First-principles data

formula	symmetry	system	method	energy relative to the P-3m1 ordering with 0% unlike pairs [meV atom⁻¹]
hexagonal ordered GaTe0.5S0.5	P-6m2	ordered, space group P3m1, 0% unlike pairs	LDA	-0.167